Calculated properties

perturbation theory (r2SCAN) predicts that antimony telluride (Sb$_2$Te$_3$) (Pnma, No. 62) (temperature: 600, bands: hse06, carriers: electrons, doping: 19) has an electronic permittivity, as AMSET was given it of 24.7.

r²SCAN gives scandium monosulfide (ScS) (P6$_3$/mmc, No. 194) an energy of formation of -2.1 eV per atom. When ScS (NaCl type, Fm-3m) is measured, the formation enthalpy is -413 kJ/mol (298 K).

r2SCAN+rVV10 gives AgSc2AsTe2 (R-3m) a net moment of 0.0 μB per atom.

r²SCAN gives Sc$_3$SiB$_5$ (P-62m, No. 189) (spin-orbit: if heavy) a resistivity at 300 K of a square wire 8 nm wide in r2SCAN, with any correction for spin-orbit coupling of 21.0 μΩ cm.

HSE06 gives MgCrP$_2$O$_7$ (P-1, No. 2) (temperature: 600) a share of the heat-carrying phonons' scattering that is by four-phonon collisions at 600 K by the Boltzmann equation in HSE06 of 25.2 % and a free path beyond which half of the heat is carried at 600 K by the Boltzmann equation in HSE06 of 8.9 nm.

r2SCAN+rVV10 predicts that Au$_2$Hg (Immm, No. 71) has a bulk modulus of 130 GPa.

r²SCAN predicts that Ca$_7$Sn$_2$Bi$_2$ (R-3m, No. 166) has a net moment of 0.0 μB per atom.

perturbation theory (r2SCAN) predicts that CuBeAuGeTe$_4$ (I-4, No. 82) (temperature: 600, bands: hse06, carriers: electrons, doping: 19) has an electronic permittivity, as AMSET was given it of 15.3.